DFT results

Formula	Case	Method	Remark	Thermodynamic charge-state transition energy (0/-1) measured from the valence band top of amorphous La2O3 [eV]
interstitial H near the interface of amorphous La2O3 on amorphous SiO2	4.2 Å into the amorphous SiO2 from interface 1, bonded to 1 O at charge +1, bonded to 1 Si at charge -1	HISS	one site in one model; a metastable level in HSE06; its depth differs with its charge; the same calculation in HSE06 missed its lab check	2.52